Task: estimate the ωB97X result for LaAgSe2O8 (space group P-3m1).
Answer: median of the energy distribution of optical transitions 16.61 eV

Task: estimate the r2SCAN+SOC result for Ag3Br2Cl2 (space group P-1) (remark: doubtful: it includes the strain energy of another functional's geometry).
Answer: E_form -0.57 eV atom⁻¹

Q: What does TASK give for the (100) facet of intermetallic SrAu5Ga (space group I-4m2) (film thickness 10.7 Å)?
A: The near-Fermi-level density of states (DOS, window half-width ≈ 0.2 eV) is 0.260 states/eV per atom.

Task: estimate the PBEsol+DMFT result for the (001) surface of ScPdIn2 (space group Cmcm) (3.6 Å film).
Answer: largest screened d-shell local moment in the paramagnetic phase 0.008 μB, largest instantaneous d-shell magnetic moment 0.685 μB and m*/m_band 1.003

Q: What does r2SCAN+SOC give for TaMoS3Se (space group R3m)?
A: The near-Fermi-level density of states (DOS, window half-width ≈ 0.4 eV) is 0.344 states/eV per atom.

Q: What does r2SCAN+SOC give for the (101) surface of RuRh4Al5 (space group P4/mmm) (8.7 Å film) (remark: doubtful: it includes the strain energy of another functional's geometry)?
A: The surface energy σ is 2.87 J/m^2.

Task: estimate the rMS-RPBEl result for the (001) facet of intermetallic CaRu4Sn6 (space group I-42m) (film thickness 9.8 Å).
Answer: E_vac − EF 4.48 eV

Task: estimate the HSE06 result for a neutral Co vacancy (next to 5 Ag, 2 Co and 5 Cu) in Co3Ag2Cu3 (space group Cm) (24-atom cell) (remark: doubtful: the cells may be in different spin or electronic states, so their differences needn't come from the stated change).
Answer: near-Fermi-level density of states (DOS, window half-width ≈ 0.4 eV) 0.279 states/eV per atom, spin polarisation of the electronic states near the Fermi level -20.98 %, net spin magnetization integrated over the cell 15.78 μB and maximum local spin moment 2.068 μB

Q: What does r2SCAN give for the (11-20) facet of intermetallic FeCo5Pd (space group R3m) (film thickness 3.8 Å)?
A: The magnetic moment per atom is 1.86 μ_B/atom.

Q: What does HSE06 give for LaCuHf2N4 (space group Cmcm)?
A: The computed VBM–CBM gap is 1.09 eV.

Task: estimate the HLE17 result for a nanosheet of ordered In0.5Ga0.5Te (space group P3m1) (2L) (remark: doubtful).
Answer: ionisation energy 6.28 eV

Q: What does HSE06 give for substitutional Pd on the vanadium site (Pd_V) in indium vanadium oxide InVO4 (space group Cmcm) (substitution level 1/6)?
A: The computed maximum gap around the Fermi energy is 1.937 eV, the computed electronic gap between occupied and empty levels is 1.937 eV, the net spin magnetization integrated over the cell is 1 μB and the maximum local spin moment is 0.387 μB.